First-principles data

## CeNiBiH$_{2}$ in P6$_{3}$/mmc
DFT-r2SCAN results
plasma frequency: 1.78 eV
rms Fermi velocity: 3.32 ×10⁵ m/s
resistivity times mean free path: 55.1 ×10⁻¹⁶ Ω m²
lowest plasma frequency: 1.42 eV
highest plasma frequency: 2.33 eV
resistivity times mean free path along best axis: 32.9 ×10⁻¹⁶ Ω m²

## RbBeF$_{3}$ in P2$_{1}$2$_{1}$2$_{1}$
DFT-r2SCAN results
quadrupole coupling size (Be): 0.481 MHz
highest NQR line (Be): 0.260 MHz

## Li$_{2}$CuO$_{2}$ in Immm
DFT-HSE06 results
calculated band gap: 3.47 eV

## Sc$_{3}$HfRu$_{4}$ in R$\bar{3}$m
DFT-r2SCAN results
states at the Fermi level per eV per atom of its element (Sc 3d): 0.45
states at the Fermi level per eV per atom of its element (Hf 5d): 0.47
states at the Fermi level per eV per atom of its element (Ru 4d): 0.50

## ZrTa$_{2}$Si in Cmcm
DFT-r2SCAN results
nearest neighbours (Ta–Si): 2.60 Å
nearest neighbours (Zr–Si): 2.79 Å

## AcAuAsH in P3m1
DFT-HSE06 results
calculated band gap: 0.41 eV

## Pd$_{5}$S$_{2}$ in C2/c
DFT-r2SCAN results
mean Bader charge (Pd): 0.16 e
mean Bader charge (S): -0.41 e

## CrFePt6 in P4/mmm
DFT-r2SCAN results
elastic constant (C11): 336 GPa
elastic constant (C12): 193 GPa
elastic constant (C13): 192 GPa
elastic constant (C33): 336 GPa
elastic constant (C44): 111 GPa
elastic constant (C66): 115 GPa

## YAu$_{3}$Si$_{2}$ in C2/m
DFT-r2SCAN results
states at Fermi level with spin-orbit coupling: 0.33 per eV per atom

## CsRb$_{2}$Ca$_{2}$Br$_{7}$ in I4/mmm
r2SCAN+rVV10 results
mean Bader basin volume (Cs): 40.5 Å³
mean Bader basin volume (Rb): 31.4 Å³
mean Bader basin volume (Ca): 13.0 Å³
mean Bader basin volume (Br): 43.2 Å³

## KPd$_{2}$O$_{3}$ in R$\bar{3}$m
DFT-HSE06 results
calculated band gap: 1.82 eV

## MgPd$_{2}$Au$_{5}$ in Pbam
DFT-r2SCAN results
electrons per atom (filled shells, Pd 4d): 9.5
band centre from the Fermi level (filled shells, Pd 4d): -2.32 eV
electrons per atom (filled shells, Au 5d): 9.8
band centre from the Fermi level (filled shells, Au 5d): -4.26 eV